DFT results

crystal & space group & case & theory & remark & result \\
\hline
β-trisilicon tetranitride & P6_3/m, No. 176 & Hf_Si–P_Si, charge 0, spin 1/2, about C1 symmetry, nucleus: Si with 4 N at 1.68 to 1.76 Å, 2.93 Å from the atom with the most spin & r2SCAN on HSE06 geometries & this charge is never the stable one; the isotropic part lacks core polarization & A_iso(²⁹Si) -0.35 MHz; anisotropic part b of the silicon-29 hyperfine interaction (where A∥ = a + 2b) -3.43 MHz \\
hydroxylated α-cristobalite SiO2(101) (single silanols, 4.9 OH/nm²) & - & band of the antisymmetric Si-N stretch of N bonded to two C and Si (mixed with the symmetric N-C stretch of CH3 bonded to N; one mode per cell) at the reacting site after the step O-SiMe3* + SiH(NMe2)3 → O-SiH(NMe2)2* + SiMe3(NMe2) (earlier: SiMe3(NMe2) binds at O-H and loses NMe2 as HNMe2), 1.6 nm² supercell & r2SCAN+rVV10 & not checked against measurements; the product may have lower forms; less sure, as it couples to atoms that were held & infrared intensity per cell for polarization perpendicular to the surface 9.2 km/mol \\
monoclinic zirconium(IV) oxide & P2_1/c, No. 14 & W_Zr, charge 0, spin 1, about C1 symmetry, nucleus: O with 3 Zr at 2.17 to 2.28 Å and 1 W at 2.20 Å, 2.2 Å from the atom with the most spin & HSE06 hybrid DFT & - & a_iso(¹⁷O) 0.90 MHz; uniaxial hyperfine constant b of the oxygen-17 nucleus (A∥ = a + 2b) 1.86 MHz; ¹⁷O quadrupole coupling constant -1.62 MHz; η_EFG 0.42; spin density integrated over the atom's Voronoi cell 0.037 electrons; p-orbital spin population in the atom's PAW sphere 0.005 electrons \\
Si(111) with a full monolayer of H in on-top sites & - & band of the rock of CH3 bonded to Si (the higher in wavenumber of 2 such; 3 modes per cell) at the reacting site after the step Si-H* + SiMe3(NMe2) → Si-SiMe3* + HNMe2, 1.2 nm² supercell & r2SCAN+rVV10 & not checked against measurements; the product may have lower forms & infrared intensity per cell for polarization perpendicular to the surface 72 km/mol \\
a Ga dangling bond (backed by three As) near the interface of HfO2 on GaAs(110) & - & 1.0 Å into the GaAs from interface 2, the lower (110) face of GaAs against HfO2, total charge 0, reaction: Ga• + HCl → Ga-Cl + H & HISS & one path at one site in one model; the released atom ends up bonded, not free; an end point may not be fully relaxed; not checked against measurements & forward barrier height 0.49 eV; Ea,rev 1.58 eV; reaction energy ΔEr (EFS − EIS) -1.09 eV \\
Zr diffusion along the Σ3 (112)[1-10] symmetric tilt grain boundary in bcc Mo & - & - & DFT (PBEsol) & the same calculation in r2SCAN missed its lab check & [1-10] diffusion activation energy, migration plus any defect formation 3.86 eV; [11-1] diffusion activation energy, migration plus any defect formation 3.90 eV; activation energy in the easiest direction minus the bulk value -0.31 eV; effective boundary activation energy with segregation, Qgb + E_seg, minus the bulk activation energy (lowest-Q direction) -0.34 eV \\
amorphous oxide with a metal composition of In:Ga:Zn = 2:3:1 & - & O atom (neighbours Ga at 1.82 Å (which has 4 O), In at 2.13 Å (5 O), In at 2.15 Å (6 O); 3.06 Å from the defect) at interstitial H (charge -1; as H on metal; nearest metals In at 1.9 Å, In at 2.0 Å, Ga at 2.7 Å, In at 3.1 Å and Zn at 3.2 Å) & r2SCAN ΔSCF & not checked against measurements; a learned potential made the glass; usually not the lowest form at this charge; includes a lasting rearrangement of the glass; without the cell's charged background, about 0.2 eV higher per unit of positive charge & O 1s core-level shift (CLS) from the mean O binding energy in the pristine film -0.28 eV \\
bilayer of α-In2Se3-type In2Te3 (fourfold side down) in AbBcA BaAcB stacking & - & stacking notation starts at the bottom, capitals mark anions & r2SCAN+rVV10 & rough, as the gap is nearly or fully closed; a layer's own planes slip at some shifts, so it may keep its form only by symmetry & interlayer gap Δz between the interfacial atomic planes 3.331 Å; interlayer shear mode (SM) frequency for rigid layers 10.5 cm^-1; layer-breathing mode (LBM) frequency for rigid layers 17.8 cm^-1 \\
the aqueous conversion of [Fe(C6H9N3O2)(OH)(H2O)3]²⁺ (octahedral, sextet, ligand bound by 1 carboxyl O and 1 ring N, protonated at amine N and ring N) to [Fe(C6H10N3O2)(OH)2(H2O)3]²⁺ (octahedral, sextet, ligand bound by 1 carboxyl O, protonated at amine N and ring N ×2) & - & balanced by liquid water; ligand, in any protonation state: L-histidinate & LC-ωPBE-D3(BJ)/SMD//B3LYP-D4 with no outer waters & not checked against measurements & standard free energy change ΔG° at 25 °C 6.2 kJ mol⁻¹ \\
outward N diffusion at the Si-terminated (112) surface of tetragonal WSi2 & - & 1.2 N nm⁻², initial state: lowest-energy site 2.15–4.3 Å deep, final state: lowest-energy site ≤ 2.15 Å deep & r2SCAN+rVV10 on rescaled rev-vdW-DF2 geometries & not checked against measurements; not the effective barrier, as the route passes a lower minimum that would trap the atom & ETS − EIS without zero-point energy 0.43 eV \\
amorphous oxide with a metal composition of In:Ga:Zn = 2:1:3 & - & In atom (with a share of the trapped electrons; neighbours O at 2.17, 2.25, 2.26 and 2.42 Å; nearest metal Zn at 2.65 Å; 3.68 Å from the defect) at an O vacancy holding one H (charge -1; as H on metal; the missing O was bonded to 3 In and 1 Zn; nearest metals In at 2.0 Å, In at 2.1 Å, Zn at 2.4 Å, Zn at 3.2 Å and Zn at 3.2 Å) & r2SCAN meta-GGA & such values missed their lab check, which had only other elements; a learned potential made the glass; it may ionize in a larger cell; metals trap two of the electrons, and in HSE06 such forms are almost never as stable as charge +1; includes a lasting rearrangement of the glass & nuclear quadrupole interaction constant C_Q(¹¹⁵In) -273 MHz; quadrupolar asymmetry 0.67 \\
gallium mononitride (GaN) & - & F_N–Zn_Ga, charge +1, atom: F with 3 Ga at 2.12 to 2.18 Å and 1 Zn at 2.43 Å, part of the defect & r2SCAN ΔSCF & such values missed their lab check, which had only other elements & F 1s XPS chemical shift vs. F on the N site (q = +2) -0.48 eV; initial-state term of ΔEB(F 1s) (reference: F on the N site, defect charge +2) -0.56 eV; F 1s XPS shift due to final-state effects (referenced to fluorine substituting for nitrogen in the +2 charge state) 0.08 eV \\